According to r²SCAN+rVV10//rev-vdW-DF2, the formation of MoN* and Br* from MoNBr* on the Mo/N-terminated β-Mo2N(001) slab (remark: this method puts whole depositions too far uphill) has an energy of reaction with all species adsorbed separately of 0.52 eV.
According to DFT (LDA), polar orthorhombic (Pca21) ZrO2 with Ge on 6.25% of the cation sites and uncompensated vacancies on 3.12% of the O sites (stress-free, one quasi-random Zr30Ge2O62 cell, single domain, axis 1 the long one and 3 along the polarization as counted from fluorite) (remark: not checked against measurements) has an e31 of -2.43 C/m², an e32 of -2.68 C/m², an e15 of -0.84 C/m² and an e24 of 0.65 C/m².
At the PBE0-D3(BJ)//ωB97X-D3(BJ) level, the gas-phase ion-pair formation e⁻ + ZrCl4(AsH3) → ZrCl3(AsH3)⁺ + Cl⁻ + e⁻ (remark: not checked against measurements) shows a thermochemical threshold at 0 K of 7.61 eV.
At the r²SCAN molecular dynamics level, one impact of a neutral 5 eV F atom on bare Ru(0001) (incident along the normal, aimed at a point 0.1 Å from the highest Ru atom, on a line that passes 0.10 Å from Ru at the top and 1.48 Å from Ru 2.0 Å below the top, slab at 0 K) (remark: not checked against measurements; the total energy wasn't well conserved; one trajectory, not a mean) shows an E_kin(reflected F) of 1.27 eV and a final-to-initial energy ratio of scattered F of 25.5 %.
At the TASK on r²SCAN geometries level, InGaZnO4 (R3m) with W on 11.1% of the Ga sites (1.4×10²¹ cm⁻³) (crystal with Ga and Zn in separate layers, periodic array of neutral dopants, at the undoped r2SCAN lattice, site symmetry m, no spin-orbit coupling) (remark: the same calculation in HSE06 missed its lab check; another form is close in energy, and other methods may prefer it; the mass is rough, as the band is strongly mixed) shows an electron optical mass of 0.576 m_0 and an intraband plasma frequency of 1.81 eV.
According to DFT (r2SCAN), NbRh3 [P63/mmc] has a lattice parameter along the a axis of 5.503 Å and a c of 4.409 Å.
At the harmonic transition-state theory on rev-vdW-DF2 level, the reaction Nb(CH3O)2* + H* → Nb(CH3O)* + CH3OH* on Si-terminated NbSi2(10-12) (remark: this method missed its lab check on barriers; a lower path, on which other bonds change too, may exist; only an estimate, as no saddle converged) shows a base-10 logarithm of the per-site forward rate constant in s⁻¹ at 200 °C and unit coverages of -8.7, a base-10 logarithm of the per-site forward rate constant in s⁻¹ at 300 °C and unit coverages of -4.9, a base-10 logarithm of the per-site forward rate constant in s⁻¹ at 400 °C and unit coverages of -2.2 and a log10 kb (s⁻¹ per site, unit coverages) at 300 °C of 3.9.
At the RPBE on rescaled r²SCAN geometries level, a freestanding 1.31-nm-diameter nanowire oriented along the [100] direction of cubic Ag [Fm-3m] (32 atoms per unit cell) (remark: not checked against measurements) shows a per-atom excess energy E_exc vs. bulk (0 K) of 0.235 eV atom⁻¹ and an excess energy per unit nominal surface area at 0 K of 0.68 J m⁻².
According to PBEsol ΔSCF on r²SCAN+rVV10 geometries, an F atom (bonded to Xe, and to Al of the surface) of intact adsorbed XeF2 on clean α-Al2O3(0001) surface (adsorbate coverage of 0.73 per nm²) (remark: not checked against measurements; at best metastable, as a reacted form is lower; less sure, as electrons probably drifted into a level that the hole pulls down) has a F 1s core-electron binding energy shift (ΔCEBE) relative to F bound to Xe in an isolated XeF2 molecule of -0.64 eV.
According to vdW-DF2, YCp3 adsorbed on bare Cu(111) (adsorbed without dissociation, 1.14/nm²) (remark: the same calculation in r2SCAN+rVV10 missed its lab check) has a ΔE_ads (negative means binding) of -0.59 eV.
At the LAK on r²SCAN geometries level, heavily tin-doped 3C-SiC (F-43m) with 1.56% carbon-site substitution (7.6×10²⁰ cm⁻³) (non-SOC calculation, ordered array of neutral impurities, host at its undoped r2SCAN lattice constants) (remark: not checked against measurements) shows a doping shift ΔEv of the lowest-energy component of the split VB edge of -0.132 eV, a Bloch spectral weight of the lowest level of the split VBM of 83 %, a doping-induced shift of the second-lowest VBM-derived level of 1.096 eV and a spectral weight carried by the second-lowest component of the split valence band maximum of 13 %.
At the hybrid DFT (HSE06) level, lanthanum-doped HfO2 in the polar Pca2_1 phase, La on 18.8% of cation sites with compensating V_O on 4.69% of O sites (fully relaxed, single Hf26La6O61 SQS) (remark: not checked against measurements; the polar phase is strongly distorted) shows an average high-frequency dielectric constant ε∞ of 4.30.